First-principles data

compound	space group	functional	electron effective mass m* [m_e]
HfTh₂O₃I₆	No. 8	LDA	0.49
HfPdPb	F-43m	rSCAN	0.51